Simulation summary

## amorphous InGaZnO4 of low density (4.75 g/cm³), In atom (neighbours O at 2.07, 2.10, 2.11, 2.12 and 2.24 Å; nearest metal Ga at 2.84 Å; 5.09 Å from the defect) at an O vacancy (charge +1; the missing O was bonded to 1 In and 2 Ga; nearest metals In at 1.8 Å, Ga at 1.8 Å, Ga at 2.8 Å, Ga at 3.2 Å and Zn at 3.6 Å)
LAK on r2SCAN geometries results
remark: a learned potential made the glass; this form is never the stable one in HSE06
Ns↑ − Ns↓ in the atom's PAW sphere: 0.007 electrons
atomic p spin population (PAW sphere): 0.006 electrons
d-orbital spin population in the atom's PAW sphere: 0.001 electrons